[HSE06] Al2AgPd6 [#69]: density of states N(E) averaged over approximately E_F ± 0.2 eV = 0.261 states/eV per atom
[WC] CdSnZnSe3 [P3m1]: density of states N(E) averaged over approximately E_F ± 0.2 eV = 0.129 states/eV per atom
[BEEF-vdW] Pb2La4O [#139], keeping the La4Sn2O lattice (remark: doubtful: the average over energy may be far from the value at the Fermi level itself, and can even change the other way): density of states N(E) averaged over approximately E_F ± 0.2 eV = 1.284 states/eV per atom
[r2SCAN+SOC] TaNb2SiGe5 [#5], +2.4% biaxial strain in (001), no Poisson relaxation: density of states N(E) averaged over approximately E_F ± 0.2 eV = 0.362 states/eV per atom
[revTPSS] HfNb2WC3 [R3m], at 6 GPa: density of states N(E) averaged over approximately E_F ± 0.2 eV = 0.410 states/eV per atom
[HSE06] VCo3 [Pm-3m], +2% biaxial strain in the (111) plane: density of states N(E) averaged over approximately E_F ± 0.2 eV = 0.324 states/eV per atom, average v_F = 4.840 10⁵ m/s
[PBEsol] Ga2Fe5Si [#139], +1.5% biaxial strain in (001), no Poisson relaxation: density of states N(E) averaged over approximately E_F ± 0.2 eV = 0.772 states/eV per atom, spin polarisation near the Fermi level = 49.14 %, largest local spin magnetic moment μ_spin = 2.172 Bohr magnetons, magnetocrystalline anisotropy K per atom (K > 0 for an easy axis) = 0.040 meV/atom, magnetocrystalline anisotropy energy per unit volume (positive values favor an easy axis) = 0.576 MJ/m³, element-resolved orbital moment for the most magnetic element = 0.001 Bohr magnetons
[PBEsol] Zr2S [#194], pressure: 5 GPa: density of states N(E) averaged over approximately E_F ± 0.2 eV = 0.438 states/eV per atom
[rSCAN] Al2CuMo [#123], (100) plane strained biaxially by -2.4%: density of states N(E) averaged over approximately E_F ± 0.2 eV = 0.572 states/eV per atom, average v_F = 3.768 10⁵ m/s, strain energy = 11.20 meV/atom, average in-plane stress (σ_xx + σ_yy)/2 (tensile > 0) = -5.905 GPa
[PBEsol] CsCl-type RhMn: density of states N(E) averaged over approximately E_F ± 0.2 eV = 0.779 states/eV per atom, average v_F = 3.919 10⁵ m/s, spin polarisation near the Fermi level = 76.59 %, largest local spin magnetic moment μ_spin = 3.388 Bohr magnetons; vs lab value: RhMn (tetragonal CuAu (L1_0) type, P4/mmm): ordered moment 2.3 μB (for Mn, 77 K, neutron diffraction)
[OFR2] Pt5TiP [#123], +3% biaxial strain in (001), no Poisson relaxation: density of states N(E) averaged over approximately E_F ± 0.2 eV = 0.661 states/eV per atom, strain energy = 41.06 meV/atom, average in-plane stress (σ_xx + σ_yy)/2 (tensile > 0) = 13.34 GPa
[PBEsol] Ag2LiPt5 [#139], (001) plane strained biaxially by -3%: density of states N(E) averaged over approximately E_F ± 0.2 eV = 0.652 states/eV per atom, strain energy = 25.75 meV/atom, average in-plane stress (σ_xx + σ_yy)/2 (tensile > 0) = -9.589 GPa
[HSE06] Sr3SiO [#221], keeping the Ca3SiO lattice: density of states N(E) averaged over approximately E_F ± 0.2 eV = 0.017 states/eV per atom
[GAM] Co7Mo [#47], keeping the FeCo7 lattice: density of states N(E) averaged over approximately E_F ± 0.2 eV = 1.163 states/eV per atom, spin polarisation near the Fermi level = -55.52 %, largest local spin magnetic moment μ_spin = 1.858 Bohr magnetons
[PBEsol] Ca2Sn4BiSb3 [Pm]: density of states N(E) averaged over approximately E_F ± 0.2 eV = 0.381 states/eV per atom
[HSE06] Co4NiRu [#12], keeping the RuIrCo4 lattice: density of states N(E) averaged over approximately E_F ± 0.2 eV = 0.323 states/eV per atom, spin polarisation near the Fermi level = -35.96 %, largest local spin magnetic moment μ_spin = 2.291 Bohr magnetons
[PBEsol] NiRu5W2 [#38]: density of states N(E) averaged over approximately E_F ± 0.2 eV = 0.673 states/eV per atom, Hill-averaged shear modulus G_H = 173.9 GPa, polycrystalline Young's modulus (Hill) = 443.7 GPa, Poisson's ratio ν_H in the Hill approximation = 0.276, longitudinal sound velocity v_l (polycrystalline) = 6.267 km s⁻¹, aggregate shear-wave velocity V_S = 3.485 km s⁻¹
[vdW-DF] Mo2N [I41/amd]: density of states N(E) averaged over approximately E_F ± 0.2 eV = 0.713 states/eV per atom
[PBEsol] IrRb2Cl2Br4 [#139]: density of states N(E) averaged over approximately E_F ± 0.2 eV = 0.775 states/eV per atom
[SCAN] ZrPbPI [#160]: density of states N(E) averaged over approximately E_F ± 0.2 eV = 0.623 states/eV per atom, average v_F = 2.512 10⁵ m/s
[HSE06] NbWMo4 [Cmmm]: density of states N(E) averaged over approximately E_F ± 0.2 eV = 0.410 states/eV per atom, Hill-averaged shear modulus G_H = 133.6 GPa, polycrystalline Young's modulus (Hill) = 345.8 GPa, Poisson's ratio ν_H in the Hill approximation = 0.294, longitudinal sound velocity v_l (polycrystalline) = 6.290 km s⁻¹, aggregate shear-wave velocity V_S = 3.400 km s⁻¹
[HSE12s] rock-salt HgSe [#225]: density of states N(E) averaged over approximately E_F ± 0.2 eV = 0.418 states/eV per atom, average v_F = 5.949 10⁵ m/s
[rSCAN] Ru2Al3 [I4/mmm], +1.5% uniaxial strain along [100], other dimensions held (remark: doubtful: the average over energy may be far from the value at the Fermi level itself, and can even change the other way): density of states N(E) averaged over approximately E_F ± 0.2 eV = 0.232 states/eV per atom
[OFR2] Cd4Co3Fe [#123]: density of states N(E) averaged over approximately E_F ± 0.2 eV = 0.640 states/eV per atom, spin polarisation near the Fermi level = -41.68 %, largest local spin magnetic moment μ_spin = 2.690 Bohr magnetons
[PBEsol] Ga2La [#227]: density of states N(E) averaged over approximately E_F ± 0.2 eV = 0.591 states/eV per atom, Hill-averaged shear modulus G_H = 44.35 GPa, polycrystalline Young's modulus (Hill) = 110.8 GPa, elastic stiffness constant C11 = 144.0 GPa, elastic stiffness constant C12 = 38.51 GPa, elastic stiffness constant C44 = 39.49 GPa
[PBEsol] Ba2CuAsBi [Cmc21]: density of states N(E) averaged over approximately E_F ± 0.2 eV = 0.567 states/eV per atom
[PBEsol+D3] Ba2AgAu4Sb3 [P-4m2], +2.25% uniaxial strain along [110]: density of states N(E) averaged over approximately E_F ± 0.2 eV = 0.288 states/eV per atom
[rSCAN] Nb3Ti3Ge2Si [#189]: density of states N(E) averaged over approximately E_F ± 0.2 eV = 0.748 states/eV per atom
[AM05] PdLa2As2 [#194], pressure: 1.5 GPa: density of states N(E) averaged over approximately E_F ± 0.2 eV = 0.229 states/eV per atom
[r2SCAN] Bi2HgBa2 [#72]: density of states N(E) averaged over approximately E_F ± 0.2 eV = 0.114 states/eV per atom
[PBEsol] Au5CoNi2 [I4/mmm], on the lattice of Ir5CoNi2 (remark: doubtful): density of states N(E) averaged over approximately E_F ± 0.2 eV = 0.911 states/eV per atom
[PBEsol] Cu3Mo [#59]: density of states N(E) averaged over approximately E_F ± 0.2 eV = 0.874 states/eV per atom